First-principles data

When a rearranged bare (0001)-oriented beta-Si3N4 surface after adsorbing 9.3 × 10¹⁴ Cl atoms/cm² (1.50 nm² surface cell) is calculated with r²SCAN+rVV10 (remark: a rebuilt layer, which a real surface needn't reach; from a provisional projection), the mean ICOHP of the intact back bonds to Si before the modification (surface N bonded to 1 Cl of the added atoms) is -9.39 eV and the mean ICOHP of the intact back bonds to Si after the modification (surface N bonded to 1 Cl of the added atoms) is -8.05 eV.

When the clean (2×2) adatom-reconstructed Si(111) surface, with rest atoms, after uptake of 11.7 Cl atoms/nm² (1.53 nm² surface cell) is calculated with r²SCAN+rVV10 (remark: a rebuilt layer, which a real surface needn't reach; from a provisional projection), the mean ICOHP of the intact back bonds to Si before the modification (lifted surface Si bonded to 3 Cl of the added atoms) is -4.29 eV and the mean ICOHP of the intact back bonds to Si after the modification (lifted surface Si bonded to 3 Cl of the added atoms) is -4.99 eV.